Computed values

formula	symmetry	functional	result
pyrite-type MgSe2	-	HSE	calculated bandgap energy 2.64 eV
TiWMoIr intermetallic	F-43m, No. 216	rMS-RPBEl	enthalpy of formation -0.34 eV atom⁻¹
LiInS2	P3m1	GGA-PBEsol	G_Hill 15.23 GPa; Young's modulus (Voigt–Reuss–Hill average) 41.59 GPa; elastic tensor component C11 99.24 GPa; elastic tensor component C12 41.71 GPa; elastic tensor component C13 25.68 GPa
ReIr3	P63/mmc	GGA-PBEsol	minimum optical phonon frequency ω_min at the Γ point (imaginary modes negative) 93.51 cm^-1
Y4MnFeZn2C2	I4/mmm, No. 139	PET-OMat-S (machine-learned potential)	enthalpy of formation -0.37 eV atom⁻¹
MgLu2RhO6 (magnesium lutetium rhodium oxide)	R-3, No. 148	HSE	cell volume per atom 11.6 A^3/atom
LaGa2Al2	I4/mmm	SCAN	electronic DOS in a window of about ±0.2 eV centered on the Fermi energy 0.416 states/eV per atom
Be2Ge2P3Bi	C2, No. 5	optB86b-vdW	enthalpy of formation -0.11 eV atom⁻¹